DFT results

Compound  Space group  Case  Theory  Atomic volume [Å3/atom]
CoPt2NiSi2  R3m  at 6 GPa  PBEsol  13.7